Compound & Symmetry & Case & experimental value & Functional & Remark & Result \\
\hline
ZrCl4 & P2/c & +1.5% shear strain between [010] and [001] & - & PBE+D3(BJ) & doubtful & me* 3.19 m_e \\
Pt8GeSi7 & Pm & - & - & MACE-MPA-0 (machine-learned potential) & without LO-TO splitting & highest phonon wavenumber at q = 0 (without LO–TO splitting) 369 cm-1 \\
kutnohorite C₂CaMnO₆ & - & - & density = 3.1 g/cm³ (kutnahorite), a = 4.88, c = 16.36 Å (kutnahorite) & DFT (PBEsol) & - & calculated density 3.226 g cm⁻³; average nearest-neighbor distance ⟨dNN⟩ 1.488 angstrom; a 4.878 angstrom; lattice parameter c 16.11 angstrom; ⟨d⟩ from the Mn site to its 6 NNs 2.160 angstrom \\
MgCdZn2S4 & P3m1 & - & - & DFT (PBEsol) & - & reciprocal of the direction-averaged inverse hole effective mass 0.510 m_e; VRH shear modulus G 23.47 GPa; Young's modulus E in the Hill approximation 63.03 GPa; C11 98.30 GPa; C12 52.10 GPa \\
rhombohedral BaClPSn & #160 & - & - & DFT (PBEsol) & - & calculated density 4.346 g cm⁻³; average nearest-neighbor distance ⟨dNN⟩ 2.904 angstrom; a 4.239 angstrom; lattice parameter c 23.75 angstrom; ⟨d⟩ from the Ba site to its 6 NNs 3.091 angstrom \\
SnSi7Ge8 & Pm & +2% biaxial strain in the (100) plane, other dimensions held & - & DFT (PBEsol) & - & calculated band-gap energy 0.20 eV \\
orthorhombic HfO₆Sr₂Ti & #38 & under +3.6% shear between [001] and [100] & - & DFT (PBE) & doubtful & me* 2.96 m_e \\
PtS₆TiZr & - & free-standing 2D crystal & - & DFT-LDA & - & calculated direct gap Eg,dir 1.086 eV \\